DFT results

Within DFT (PBE), lutetium tantalate (P2/c) (ε_biax = -1.5% in the (001) plane) is found to have a maximum distance from Lu to its first-shell neighbors of 2.272 Å and an ε_zz (z normal to the (001) plane) of 0.970 %. Within DFT (PBEsol), orthorhombic lutetium chromite (ε_biax = +2% in the (001) plane) (remark: not the ground state) is found to have a maximum distance from Lu to its first-shell neighbors of 2.670 Å and an ε_zz (z normal to the (001) plane) of -1.889 %.